According to rev-vdW-DF2, the reaction Ir(hfac)(CO)* → Ir(hfac)* + CO* on Ir(100) (hfac: hexafluoroacetylacetonate) (remark: the barrier may be far too high, as the path may not begin at the reactant's lowest pose) has a stretched Ir-C bond length in the TS geometry (bond breaking) of 2.54 Å, a magnitude of the imaginary frequency at the transition state in the rigid-slab approximation of 86 cm-1, a q_ads(TS), net Bader charge of -0.87 e and a zero-point energy correction to the forward activation energy of -0.01 eV.